DFT results

An ordered monolayer of the alkene C14H28 (C-H* + R-CH=CH2 → C-CH2CH2R*, R = dodecyl) on H-capped diamond(111), each top C atom bonded to exactly one H (grafting density 3.65 molecules/nm², 1 per simulation cell) was studied in optB88-vdW on rev-vdW-DF2 geometries (remark: this kind of calculation missed its lab check; such changes were mostly too negative), where its change in work function after coating, taken as the vacuum-level step with band bending neglected equals -0.37 eV.